Computed values

compound, space group, functional, imaginary part of the interband dielectric function at 3 eV, imaginary part of the interband dielectric function at 5 eV
tetragonal Sr2CaAg3Sn4, No. 115, DFT-r2SCAN, 9.1, 4.6
CaScAuZn, P4mm, DFT-r2SCAN, 8.8, 4.0